Simulation summary

compound; space group; system; theory; result
AgFeGa4Se8; #5; -; PBE; formation energy -0.4 eV/atom
ordered Hf0.8Zr0.2Se2; -; nanosheet, ε_biax = +2.4% in plane; r2SCAN; ionization energy 6.2 eV
ordered CdSnS1.5Se0.5; #8; 2 GPa; MACE-MPA-0 (machine-learned potential); volume 23 Å³/atom
ZrGeN2; #123; -; PBEsol; "density of states within about 0.2 eV of the Fermi level 0.393 states/eV per atom; mean Fermi velocity 7.017 10⁵ m/s; shear modulus (Hill average) 81.00 GPa; Young's modulus (Hill average) 213.8 GPa; elastic constant C11 344.2 GPa; elastic constant C12 143.5 GPa"
GeSi2O6; C2; +3% shear strain between [100] and [010]; rigid-ion Morse (force field); "energy relative to the unstrained cell 1.367 meV/atom; shear stress 1.062 GPa"
zirconium silicate; #3; -; r2SCAN; mean distance from the Zr site to its 4 nearest neighbours 1.953 Å
CsTlBr3; Pm-3m; -; PBE; density of states within about 0.2 eV of the Fermi level 0.243 states/eV per atom
Bi7As3; #8; -; LDA; volume 30 Å³/atom